gaseous CF3CH2CF3 (name: 1,1,1,3,3,3-hexafluoropropane) was studied in G0W0@ωB97X-D3(BJ)//ωB97X-D3(BJ) (remark: not checked against measurements), where its ionisation energy of occupied level 17, counted from the highest, degenerate levels grouped equals 38.8 eV and its ionisation energy of occupied level 18, counted from the highest, degenerate levels grouped equals 41.4 eV.